MgAu2GeS4 [Pmn2_1, No. 31]
functional: HSE
computed smallest direct gap: 2.272 eV